Simulation summary

Q: What does a dielectric-dependent hybrid + spin-orbit coupling give for β-Al1.5In0.25Ga0.25O3/β-Ga0.75Al1.25O3, strained to β-Ga0.75Al1.25O3 (001)?
A: The electron barrier from the first layer into the second is 0.320 eV, the theoretical first layer's gap is 6.400 eV and the theoretical second layer's gap is 6.701 eV.

Q: What does HSE06 + spin-orbit coupling give for GaSb₀.₄₃₇₅As₀.₅₆₂₅/GaAs, strained to GaAs (001)?
A: The electron barrier from the first layer into the second is -0.151 eV, the hole barrier from the first layer into the second is 0.590 eV, the theoretical first layer's gap is 0.866 eV and the theoretical second layer's gap is 1.304 eV.

Q: What does a dielectric-dependent hybrid + spin-orbit coupling give for Bi0.5La0.5GaO3/KTaO3, strained to Bi0.5La0.5GaO3 (001) (remark: this method failed a lab check: barrier for electrons)?
A: The electron barrier from the first layer into the second is -1.044 eV.

Q: What does HSE06 + spin-orbit coupling give for GaP₀.₁₂₅As₀.₈₇₅/Ga₀.₆₈₇₅Al₀.₃₁₂₅As, strained to GaAs (110)?
A: The electron barrier from the first layer into the second is 0.194 eV, the hole barrier from the first layer into the second is 0.139 eV, the theoretical first layer's gap is 1.387 eV and the theoretical second layer's gap is 1.719 eV.

Q: What does HSE06 + spin-orbit coupling give for ZnTe₀.₅Se₀.₅/Cd₀.₆₂₅Hg₀.₃₇₅S, strained to InP (110)?
A: The electron barrier from the first layer into the second is -1.265 eV, the hole barrier from the first layer into the second is 0.720 eV, the theoretical first layer's gap is 1.914 eV and the theoretical second layer's gap is 1.369 eV.

Q: What does HSE06 + spin-orbit coupling give for MgTe0.8125Se0.1875/In0.125Al0.8125Ga0.0625Sb, strained to MgTe0.8125Se0.1875 (110) (remark: this method failed a lab check: barrier for electrons)?
A: The electron barrier from the first layer into the second is -0.274 eV.

Q: What does HSE06 + spin-orbit coupling give for Ga₀.₄₃₇₅Al₀.₅₆₂₅As/Si₀.₀₆₂₅Ge₀.₈₇₅Sn₀.₀₆₂₅, strained to Ge (110) (remark: this method failed a lab check: barrier for electrons)?
A: The electron barrier from the first layer into the second is -0.329 eV.

Q: What does HSE06 + spin-orbit coupling give for AlAs0.6875Sb0.3125/InAs0.25P0.75 on InP(001)?
A: The electron barrier from the first layer into the second is -0.615 eV, the hole barrier from the first layer into the second is 0.186 eV, the theoretical first layer's gap is 1.523 eV and the theoretical second layer's gap is 1.094 eV.

Q: What does HSE06 + spin-orbit coupling give for In0.625Ga0.375As0.0625Sb0.9375/InAs0.25Sb0.75 on InAs0.25Sb0.75(001) (remark: a layer has next to no gap)?
A: The electron barrier from the first layer into the second is -0.153 eV, the hole barrier from the first layer into the second is 0.115 eV, the theoretical first layer's gap is -0.013 eV and the theoretical second layer's gap is -0.051 eV.

Task: estimate the HSE06 + spin-orbit coupling result for Al0.625Ga0.375As0.6875P0.3125/GaP0.5As0.5, strained to GaP0.5As0.5 (001).
Answer: electron barrier from the first layer into the second 0.320 eV, hole barrier from the first layer into the second -0.225 eV, theoretical first layer's gap 1.910 eV and theoretical second layer's gap 2.005 eV

Q: What does HSE06 + spin-orbit coupling give for In₀.₂₅Al₀.₀₆₂₅Ga₀.₆₈₇₅Sb/In₀.₆₈₇₅Al₀.₃₁₂₅As₀.₅Sb₀.₅, strained to GaSb (001)?
A: The electron barrier from the first layer into the second is -0.196 eV, the hole barrier from the first layer into the second is 0.386 eV, the theoretical first layer's gap is 0.484 eV and the theoretical second layer's gap is 0.674 eV.

Q: What does HSE06 + spin-orbit coupling give for AlSb₀.₄₃₇₅As₀.₅₆₂₅/Ga₀.₂₅In₀.₇₅As, strained to InP (001)?
A: The electron barrier from the first layer into the second is -0.960 eV, the hole barrier from the first layer into the second is -0.144 eV, the theoretical first layer's gap is 1.553 eV and the theoretical second layer's gap is 0.448 eV.

Task: estimate the HSE06 + spin-orbit coupling result for Hg₀.₄₃₇₅Zn₀.₅₆₂₅S₀.₈₁₂₅Se₀.₁₈₇₅/ZnSe₀.₇₅S₀.₂₅, strained to GaAs (001).
Answer: electron barrier from the first layer into the second 0.973 eV, hole barrier from the first layer into the second -0.141 eV, theoretical first layer's gap 1.590 eV and theoretical second layer's gap 2.423 eV

Task: estimate the a dielectric-dependent hybrid + spin-orbit coupling result for β-Ga₁.₇₅In₀.₂₅O₃/β-Al₀.₂₅In₀.₅Ga₁.₂₅O₃, strained to β-Ga₂O₃ (010).
Answer: electron barrier from the first layer into the second -0.094 eV, theoretical first layer's gap 4.846 eV and theoretical second layer's gap 4.582 eV

Q: What does HSE06 + spin-orbit coupling give for Ga0.4375Al0.5625P/Ga0.1875Al0.8125P, strained to Ga0.1875Al0.8125P (001)?
A: The electron barrier from the first layer into the second is -0.130 eV, the hole barrier from the first layer into the second is 0.152 eV, the theoretical first layer's gap is 2.223 eV and the theoretical second layer's gap is 2.245 eV.

Task: estimate the HSE06 + spin-orbit coupling result for Ge/Ga₀.₆₂₅Al₀.₃₇₅As, strained to Ge (110) (remark: this method failed a lab check: barrier for electrons).
Answer: electron barrier from the first layer into the second 0.257 eV